Calculated properties

formula & case & theory & remark & ΔE_seg for the most stable segregation site, bulk Ru substitutional reference (negative = attractive) [eV] \\
\hline
Cl impurity at the (11-21) symmetric tilt boundary with [1-100] tilt axis in hexagonal close-packed Ru & 1 solute atom per 0.84 nm² & RPBE & the same calculation in r2SCAN missed its lab check & -1.00 \\